| compound | case | theory | remark | result |
|---|---|---|---|---|
| a-SiO2 terminated by OH at an areal density of 4.1 nm⁻² | band of the Si-O stretch of OH bonded to Si (the lower in wavenumber of 2 such; 2 modes per cell) at the reacting site after the step O-H* + SiMe3(OMe) → O-SiMe2(OMe)* + CH4, 1.5 nm² cell | PBEsol | not checked against measurements; one small patch, and a learned potential made the glass; the product may have lower forms | per-cell infrared absorption intensity for light polarized normal to the surface 16 km/mol |
| β-Si3N4(0001) with 6.0 NH2 and 6.0 NH per nm² | band of the N-H stretch of weakly hydrogen-bonded NH bonded to two Si (2 modes per cell) at the reacting site before the step N-H* + SiHCl3 → N-SiHCl2* + HCl, 1.5 nm² cell | PBEsol | not checked against measurements; rough, from few k-points | infrared intensity per cell, sum of the two in-plane polarizations 850 km/mol |
| H-terminated Si0.5Ge0.5(100)-(2×1) (one H per dimer atom) | band of the antisymmetric Hf-N stretch of N bonded to two C and Hf (mixed with the rock of CH3 bonded to C; one mode per cell) at the reacting site after the step Si-H* + Hf(NEtMe)4 → Si-Hf(NEtMe)3* + HNEtMe, 1.2 nm² cell | PBEsol | not checked against measurements; one random arrangement of the alloy; the product may have lower forms; rough, from few k-points | infrared intensity per cell, sum of the two in-plane polarizations 2.2 km/mol |
| Mo(110) with no preadsorbed species | band of the twist of CH2 bonded to C and Ru (mixed with the rock of CH2 bonded to C and Ru; the higher in wavenumber of 2 such; one mode per cell) at the reacting site after the step Ru(dmbd)(CO)3 → Ru(dmbd)(CO)2* + CO* (dmbd = 2,3-dimethylbutadiene), 1.1 nm² cell | PBEsol | not checked against measurements; the product may have lower forms | per-cell infrared absorption intensity for light polarized normal to the surface 0.1 km/mol |
| bare Al(111) | band of the twist of CH2 bonded to C and Ru (mixed with the rock of CH2 bonded to C and Ru; the lower in wavenumber of 2 such; one mode per cell) at the reacting site after the step Ru(dmbd)(CO)3 → Ru(dmbd)(CO)2* + CO* (dmbd = 2,3-dimethylbutadiene), 1.1 nm² cell | r²SCAN+rVV10 | not checked against measurements; the product may have lower forms | per-cell infrared absorption intensity for light polarized normal to the surface 0.2 km/mol |
| (110)-oriented silicon with hydrogen surface termination outside the reaction site | band of the antisymmetric C-H stretch of CH3 bonded to Ge (2 modes per cell) at the reacting site before the step CH3* + H* → CH4(g) (at two bonded surface atoms (Ge-CH3 and Ge-H)), 1.3 nm² cell | rev-vdW-DF2 | not checked against measurements | per-cell infrared absorption intensity for light polarized normal to the surface 0.3 km/mol |
| Rh(111) with no preadsorbed species | band of the scissor of CH2 bonded to C and two Rh (mixed with the antisymmetric deformation of CH3 bonded to C; one mode per cell) at the reacting site before the step Et* + H* → C2H6 (earlier: C2H6 dissociates at a bond to H), 1.0 nm² cell | r²SCAN+rVV10 | not checked against measurements | per-cell infrared absorption intensity for light polarized normal to the surface 0.1 km/mol |
| Ru(0001) with no preadsorbed species | band of the antisymmetric deformation of CH3 bonded to C (4 modes per cell) at the reacting site before the step ZnEt* → Zn* + Et* (earlier: ZnEt2 dissociates at its bond to Et), 1.0 nm² cell | PBEsol | not checked against measurements | per-cell infrared absorption intensity for light polarized normal to the surface 3.1 km/mol |